Calculated properties

Task: estimate the r2SCAN result for Pb₂Sn₂HgS₅ in Cm (+1.5% biaxial strain in the (010) plane).
Answer: calculated smallest direct gap 0.838 eV

Q: What does DD-RSH-CAM give for TiP₂O₆F₂ in P-3m1?
A: The calculated smallest direct gap is 6.717 eV.

Q: What does r2SCAN+D3(BJ) give for ordered Ge₀.₅Si₀.₅C in P-6m2 (at 6 GPa)?
A: The calculated smallest direct gap is 1.726 eV.

Task: estimate the HSE06 result for Sr2TaNO3 in Cmcm (-1.2% biaxial strain in the (010) plane).
Answer: calculated smallest direct gap 1.922 eV

Q: What does B3LYP+SOC give for Pb₅S₂SeTe₂ in C2/m?
A: The calculated smallest direct gap is 0.622 eV.

Q: What does HSE06 give for Na2CdCl2Br2 in I4/mmm?
A: The calculated smallest direct gap is 3.957 eV and the hole mass (harmonic mean over directions) is 1.534 m_e.

Q: What does GW (G0W0 from r2SCAN) give for ordered Si₀.₅Sn₀.₅ in Pmm2?
A: The calculated smallest direct gap is 0.945 eV.

Q: What does HSE06 give for Y₃AlN₄ in R3m?
A: The calculated smallest direct gap is 3.207 eV.